rearranged form of bare β-Si3N4(0001), one impact of a neutral 25 eV Ar atom, incident along the normal, aimed at a point 0.1 Å from the middle of the widest gap between the top atoms, on a line that passes 0.24 Å from N 1.7 Å below the top and 1.54 Å from Si 1.9 Å below the top, slab at 0 K, depths below the host's highest atom, negative above it by r2SCAN molecular dynamics (remark: one trajectory, not a mean) → kinetic energy of the slab (at 1.2 fs) 0.00 eV, kinetic energy of the slab (at 7.1 fs) 0.00 eV, kinetic energy of the slab (at 13.1 fs) 0.10 eV, kinetic energy of the slab (at 20 fs) 3.34 eV, kinetic energy of the slab (at 21.6 fs) 5.37 eV, kinetic energy of the slab (at 34.4 fs) 7.36 eV
pristine W(110), one impact of a neutral 75 eV Ar atom, perpendicular incidence, nominal impact point 0.1 Å from the midpoint of the top layer's widest interatomic gap, incidence axis 1.57 and 1.73 Å from W atoms in that layer, T_s = 0 K, depth zero at the host's topmost atom and increasing into the bulk by r2SCAN molecular dynamics (remark: one trajectory, not a mean) → kinetic energy of the slab (at 0.7 fs) 0.00 eV, kinetic energy of the slab (at 4.1 fs) 0.00 eV, kinetic energy of the slab (at 7.5 fs) 0.00 eV, kinetic energy of the slab (at 11 fs) 0.00 eV, kinetic energy of the slab (at 14.4 fs) 0.02 eV, kinetic energy of the slab (at 18.1 fs) 0.25 eV
Si(100)-(2×1) surface with all dimers doubly occupied by Br (one per dimer atom), one impact of a neutral 50 eV Ar atom, incident at 30° from the normal, on a line that passes 1.79 Å from Br 2.1 Å above the top and 1.40 Å from Si at the top, slab at 0 K, depths below the host's highest atom, negative above it by r2SCAN molecular dynamics (remark: one trajectory, not a mean) → kinetic energy of the slab (at 26.7 fs) 1.94 eV, kinetic energy of the slab (at 31.2 fs) 2.40 eV, kinetic energy of the slab (at 47.9 fs) 11.03 eV, kinetic energy of the slab (at 192.5 fs) 10.47 eV, kinetic energy of the slab (at 322.7 fs) 15.96 eV, kinetic energy of the slab (at 418.1 fs) 11.35 eV
monolayer of WSe2, one impact of a neutral 15 eV Ar atom, incident along the normal, on a line that passes 0.51 Å from Se at the top and 1.48 Å from W 1.7 Å below the top, slab at 0 K, depths below the host's highest atom, negative above it by r2SCAN molecular dynamics (remark: one trajectory, not a mean) → kinetic energy of the slab (at 1.3 fs) 0.00 eV, kinetic energy of the slab (at 8.9 fs) 0.00 eV, kinetic energy of the slab (at 16.6 fs) 0.01 eV, kinetic energy of the slab (at 24.9 fs) 0.27 eV, kinetic energy of the slab (at 31.3 fs) 1.98 eV, kinetic energy of the slab (at 40.8 fs) 6.23 eV
α-quartz SiO2(0001) with 9.7 geminal silanols per nm², after adding 2.8 HCl per nm², one impact of a neutral 25 eV Ar atom, incident along the normal, aimed at a point 0.1 Å from the highest Si atom, on a line that passes 1.83 Å from H 1.2 Å above the top and 1.46 Å from H 0.7 Å above the top, slab at 0 K, depths below the host's highest atom, negative above it by r2SCAN molecular dynamics (remark: the total energy wasn't well conserved; one trajectory, not a mean) → kinetic energy of the slab (at 38.7 fs) 2.86 eV, kinetic energy of the slab (at 48.8 fs) 12.02 eV, kinetic energy of the slab (at 72.2 fs) 12.02 eV, kinetic energy of the slab (at 123.5 fs) 8.79 eV, kinetic energy of the slab (at 199.5 fs) 8.51 eV, kinetic energy of the slab (at 250.7 fs) 7.37 eV
bare amorphous Al2O3, one impact of a neutral 50 eV Ar atom, incident along the normal, on a line that passes 0.79 Å from O 0.6 Å below the top and 0.88 Å from Al 1.2 Å below the top, slab at 0 K, depths below the host's highest atom, negative above it by r2SCAN molecular dynamics (remark: one trajectory, not a mean; a learned potential made the glass) → kinetic energy of the slab (at 0.8 fs) 0.00 eV, kinetic energy of the slab (at 5 fs) 0.00 eV, kinetic energy of the slab (at 9.2 fs) 0.03 eV, kinetic energy of the slab (at 13.4 fs) 1.13 eV, kinetic energy of the slab (at 19 fs) 11.71 eV, kinetic energy of the slab (at 20 fs) 14.50 eV
Cl-covered monoclinic HfO₂(1̄11) with 2.3 terminal (on-top) and 6.9 bridging Cl per nm², one impact of a neutral 25 eV Ar atom, impinging along the normal, 0.1 Å off the middle of the widest gap between top atoms, lateral distances 0.14 Å to O sitting 0.6 Å below the top and 1.89 Å to Hf sitting 0.1 Å below the top, 0 K slab, depths referenced to the host's top atom (positive below, negative above) by r2SCAN molecular dynamics (remark: the total energy wasn't well conserved; one trajectory, not a mean) → kinetic energy of the slab (at 39.9 fs) 3.87 eV, kinetic energy of the slab (at 41.8 fs) 5.37 eV, kinetic energy of the slab (at 86.1 fs) 11.13 eV, kinetic energy of the slab (at 158.7 fs) 7.45 eV, kinetic energy of the slab (at 221.7 fs) 8.81 eV, kinetic energy of the slab (at 263.7 fs) 8.95 eV
Mo(110), with half a layer of O in threefold hollows (2×1), one impact of a neutral 50 eV Ar atom, incident at 75° from the normal, on a line that passes 1.74 Å from O 1.1 Å above the top and 1.92 Å from O 1.1 Å above the top, slab at 0 K, depths below the host's highest atom, negative above it by r2SCAN molecular dynamics (remark: one trajectory, not a mean) → kinetic energy of the slab (at 165.8 fs) 4.20 eV, kinetic energy of the slab (at 207.7 fs) 4.57 eV
clean Si₀.₅Ge₀.₅(100)-p(2×2) surface with buckled dimers, one impact of a neutral 50 eV Ar atom, incident at 90° to the surface plane, undeflected path 0.80 and 1.81 Å from Ge atoms at the top and 1.5 Å below it, respectively, target temperature 0 K, depth increasing inward from the highest host atom by r2SCAN molecular dynamics (remark: one trajectory, not a mean) → kinetic energy of the slab (at 316.9 fs) 11.83 eV, kinetic energy of the slab (at 652.9 fs) 7.60 eV
pristine Cu(111), one impact of a neutral 25 eV Xe atom, normal incidence, impact parameters 0.71 and 1.90 Å to two top-layer Cu atoms, slab at 0 K, depth measured from the topmost host atom, positive inward by r2SCAN molecular dynamics (remark: one trajectory, not a mean) → kinetic energy of the slab (at 1.3 fs) 0.00 eV, kinetic energy of the slab (at 11.6 fs) 0.00 eV, kinetic energy of the slab (at 22.3 fs) 0.00 eV, kinetic energy of the slab (at 33 fs) 0.01 eV, kinetic energy of the slab (at 44.2 fs) 0.34 eV, kinetic energy of the slab (at 51.9 fs) 4.09 eV
bare TiN(100), one impact of a neutral 5 eV O atom, incident along the normal, aimed at a point 0.1 Å from the highest Ti atom, on a line that passes 0.10 Å from Ti 0.2 Å below the top and 0.10 Å from N 2.2 Å below the top, slab at 0 K, depths below the host's highest atom, negative above it by r2SCAN molecular dynamics (remark: the total energy wasn't well conserved; one trajectory, not a mean) → kinetic energy of the slab (at 43.3 fs) 0.89 eV, kinetic energy of the slab (at 84.2 fs) 1.60 eV